We ran r2SCAN ΔSCF on r2SCAN+rVV10 geometries on an S atom (bonded to O and 2 Cl, and to Ir of the surface) of intact adsorbed SOCl2 on Ir(111) with a quarter monolayer of O adsorbed at fcc hollows in a (2×2) pattern (0.98 nm⁻² coverage) (remark: not checked against measurements; at best metastable, as a reacted form is lower) and found that its ΔBE(S 2p3/2) vs. S bonded to O and 2 Cl in SOCl<sub>2</sub>(g) (adsorbate-free surface work function added) is -2.90 eV, its initial-state part of the S 2p3/2 shift (relative to S bonded to O and 2 Cl in gaseous SOCl2, after adding the adsorbate-free surface's work function) is 0.76 eV and its final-state (screening) part of the S 2p3/2 shift (relative to S bonded to O and 2 Cl in gaseous SOCl2, after adding the adsorbate-free surface's work function) is -3.66 eV.

When an S atom (bonded to H and C, and to Si of the surface) of intact adsorbed EtSH on Si(111)-2×2 with adatoms plus rest atoms, clean (0.65 nm⁻² coverage) is calculated with r2SCAN ΔSCF on r2SCAN+rVV10 geometries (remark: not checked against measurements; the real surface's full reconstruction is left out; at best metastable, as a reacted form is lower; less sure, as electrons probably drifted into a level that the hole pulls down), the S 2p3/2 core-electron binding energy shift (ΔCEBE) relative to S bonded to H and C in the free ethanethiol molecule is 0.28 eV and the final-state (screening) part of the S 2p3/2 shift (relative to S bonded to H and C in gaseous EtSH) is -2.54 eV.

We ran r2SCAN ΔSCF on r2SCAN+rVV10 geometries on an S atom (bonded to H and C, and to Hf of the surface) of intact adsorbed BuSH on surface-fluorinated (-111)-oriented monoclinic HfO<sub>2</sub> (fluorine areal density 18.3 nm⁻²) (0.76 nm⁻² coverage) (remark: not checked against measurements; the surface is metastable, as it has a lower form; a bond of the surface opens) and found that its core-level S 2p3/2 binding-energy shift (relative to S bonded to H and C in gaseous BuSH) is 0.68 eV, its initial-state part of the S 2p3/2 shift (relative to S bonded to H and C in gaseous BuSH) is 2.14 eV and its final-state (screening) part of the S 2p3/2 shift (relative to S bonded to H and C in gaseous BuSH) is -1.46 eV.

When an S atom (bonded to H and C, and to 2 Co of the surface) of intact adsorbed PhSH on Co(0001) (clean surface) (1.19 nm⁻² coverage) is calculated with r2SCAN ΔSCF on r2SCAN+rVV10 geometries (remark: not checked against measurements; at best metastable, as a reacted form is lower), the core-level S 2p3/2 binding-energy shift (relative to S bonded to H and C in gaseous PhSH, after adding the adsorbate-free surface's work function) is -0.40 eV, the initial-state part of the S 2p3/2 shift (relative to S bonded to H and C in gaseous PhSH, after adding the adsorbate-free surface's work function) is 2.66 eV and the final-state (screening) part of the S 2p3/2 shift (relative to S bonded to H and C in gaseous PhSH, after adding the adsorbate-free surface's work function) is -3.06 eV.